Calculated properties

Crystal  Space group  System  Functional  Result
MgPt4Zn3  I4/mmm  -  DFT (LDA)  DOS within ~0.2 eV of E_F 0.225 states/eV per atom
Sc4CAs2  I4/mmm  with the lattice vectors of Sc4CSb2  DFT-r2SCAN  DOS within ~0.2 eV of E_F 0.916 states/eV per atom; Hill shear modulus 43.92 GPa; E_VRH 100.7 GPa; C11 143.9 GPa; C12 3.20 GPa; C13 13.04 GPa
Hf3Si  Cmcm  -  DFT-PBEsol  DOS within ~0.2 eV of E_F 0.620 states/eV per atom
Ti4FeAl5  P4/mmm  -  OFR2  DOS within ~0.2 eV of E_F 0.830 states/eV per atom
SmIr3B  Pm-3m  -1.5% biaxial strain in the (001) plane  DFT-PBEsol  DOS within ~0.2 eV of E_F 1.999 states/eV per atom; spin polarization around the Fermi energy 74.92 %; maximum local spin moment 5.125 Bohr magnetons; energy relative to the unstrained structure 10.33 meV/atom; avg. in-plane stress (+ = tension) -7.598 GPa
L12 NbRu3  Pm-3m  [110] axis strained uniaxially by -2.4%  DFT-r2SCAN  DOS within ~0.2 eV of E_F 1.069 states/eV per atom; mean Fermi velocity ⟨v_F⟩ 4.952 10⁵ m/s; uniaxial stress (tension positive) -9.087 GPa
LuAgPb  P63mc  -  r2SCAN-L  DOS within ~0.2 eV of E_F 0.156 states/eV per atom
Fe6N  P-31m  -  rev-vdW-DF2+SOC  DOS within ~0.2 eV of E_F 1.069 states/eV per atom; maximum local spin moment 1.913 Bohr magnetons; magnitude of the largest atomic orbital magnetic moment 0.046 Bohr magnetons